| formula | symmetry | functional | remark | energy of formation [eV per atom] |
|---|---|---|---|---|
| YInSSe | R3m | DFT-PBEsol | - | -1.4 |
| Zn2GeSiSb4 | I-42m | PET-OMat-S (machine-learned potential) | - | 0.0 |
| TiGeN2O | Cc | WC | - | -1.2 |
| Zr2Cu3Ga | R-3m | PET-OMat-S (machine-learned potential) | - | -0.2 |
| AlPbP | P3m1 | DFT-PBEsol | - | -0.2 |
| TaW2Mo5 | I4/mmm | LDA+SOC | doubtful: it includes the strain energy of another functional's geometry | -0.1 |
| HfMn2Pt9 | P-3m1 | DFT (LDA) | doubtful: it includes the strain energy of another functional's geometry | -0.5 |
| Hf2Sn3S4Se6 | P3m1 | rev-vdW-DF2 | - | -0.8 |